DFT results

monoclinic VMoTe4 (space group Cm, no. 8), two-dimensional structure, 1-layer / r²SCAN+D3(BJ) (remark: doubtful) / average DOS within approximately ±0.2 eV of the Fermi level: 0.413 states/eV per atom
cubic indium pyrosilicate (space group Fd-3m, no. 227), Se on the In site, sublattice concentration 1/8 / HSE06 / substitution energy: 5.41 eV